{"compound": "TiSi2", "space_group": "Fddd, No. 70", "system": "C54 crystal, b axis shortest and c longest, stretched parallel to [110], all but the axial stress relaxed", "method": "DFT (PBEsol)", "remark": "not checked against measurements", "critical engineering strain ε_c at peak tensile stress [%]": 19.7}